When a surface W atom (bonded to 10 W, and to W of the adsorbate; level with the adsorbate-free surface's top heavy atom; one of 2 alike) beside reacted WOCl4 (split into ClOW (on W) and 3 × Cl (on W)) on pristine W(110) (surface concentration Γ = 0.88 nm⁻²) is calculated with r²SCAN+rVV10 (remark: other products may be lower), the W-W bond length (min) is 2.68 Å, the largest bonded W–W distance is 3.20 Å and the length of the W–W bond to the adsorbate is 2.54 Å.